First-principles data

According to r2SCAN, Hf3Si2 (P4/mbm) has a volume of 17.9 Å³/atom. According to r2SCAN, from the optical spectrum, Zr3O (P6_322) has a plasma energy of the free electrons of 2.44 eV. According to r2SCAN, Bi2MgSnO6 (P2_1/c) has a volume of 12.8 Å³/atom. At the r2SCAN+rVV10 level, kyawthuite (BiSbO4) (C2/c) shows a formation energy of -1.59 eV/atom.